First-principles data

activated complex in the gas-phase protolytic reaction between TaBr3Cl2 and HCl that yields TaBr2Cl3 and HBr, singlet path / ωB97X-D3(BJ) / Ta-Br distance (breaking bond) 2.73 Å / Ta-Br Mayer bond order (breaking bond) 0.58 / H-Cl distance (breaking bond) 1.59 Å / H-Cl Mayer bond order (breaking bond) 0.41 / Ta-Cl distance (forming bond) 2.54 Å / Ta-Cl Mayer bond order (forming bond) 0.64
intermediate in the gas-phase ligand-exchange reaction TaH2Br3 + AlH3 → TaH3Br2 + AlH2Br, singlet, with both the old and the new bonds / ωB97X-D3(BJ) / Ta-Br distance (bond that the reaction breaks) 2.62 Å / Ta-Br Mayer bond order (bond that the reaction breaks) 0.66 / Al-H distance (bond that the reaction breaks) 1.71 Å / Al-H Mayer bond order (bond that the reaction breaks) 0.40 / Ta-H distance (bond that the reaction forms) 1.86 Å / Ta-H Mayer bond order (bond that the reaction forms) 0.51